{"formula": "HF on the (0001) surface of ruthenium", "xc": "rev-vdW-DF2", "ΔE_ZPE upon adsorption [eV]": 0.02, "Bader net charge Q_ads [e]": -0.06, "ΔΦ_ads at an area of 1.02 nm² per adsorbate [eV]": 0.02, "harmonic ν_max of the adsorbate [cm⁻¹]": 3477}
{"formula": "SiH3Cl adsorbed on Mo/Si-terminated tetragonal MoSi2(110)", "xc": "rev-vdW-DF2", "ΔE_ZPE upon adsorption [eV]": -0.01, "Bader net charge Q_ads [e]": -0.56, "ΔΦ_ads at an area of 1.25 nm² per adsorbate [eV]": 0.24, "harmonic ν_max of the adsorbate [cm⁻¹]": 2125}
{"formula": "c-C(CHCH3)CHCHCHCH/Rh(211)", "xc": "rev-vdW-DF2", "ΔE_ZPE upon adsorption [eV]": -0.01, "Bader net charge Q_ads [e]": -0.20, "ΔΦ_ads at an area of 1.07 nm² per adsorbate [eV]": -0.81, "harmonic ν_max of the adsorbate [cm⁻¹]": 3118}
{"formula": "CH3NCH2 on the (0001) surface of cobalt", "xc": "rev-vdW-DF2", "ΔE_ZPE upon adsorption [eV]": 0.01, "Bader net charge Q_ads [e]": -0.49, "ΔΦ_ads at an area of 0.85 nm² per adsorbate [eV]": -0.91, "harmonic ν_max of the adsorbate [cm⁻¹]": 2979}